First-principles data

I2 Nb1 Se1, two-dimensional crystal, +2.4% biaxial strain in its plane by HSE06 → ionization potential 5.8 eV
ordered In$_{0.5}$Ga$_{0.5}$S, two-dimensional crystal, +3% biaxial strain in its plane by HSE06@PBE (remark: doubtful) → ionization potential 6.8 eV